Formula, Space group, Theory, Density of states within about 0.4 eV of the Fermi energy [states/eV per atom], Spin polarization near E_F [%], Maximum site-projected spin moment [μ_B]
monoclinic Co₂PdPtNi₈ intermetallic, "C2/m, No. 12", r²SCAN, 1.027, -72.83, 2.064